We ran DFT-r2SCAN on an O atom (neighbours Ga at 1.84 Å (which has 4 O), In at 2.16 Å (3 O), In at 2.17 Å (5 O); 3.11 Å from the defect) at interstitial H (charge 0; as a hydroxyl; nearest metals Ga at 2.4 Å, Ga at 2.6 Å, In at 2.7 Å, In at 2.8 Å and Ga at 2.8 Å) in amorphous In-Ga-O with In:Ga = 1:1 (remark: a learned potential made the glass; this form is never the stable one in HSE06) and found that its spin-up minus spin-down s-electron count in the atomic PAW sphere is 0.005 electrons and its p-projected spin density integrated over the atomic PAW sphere is 0.059 electrons.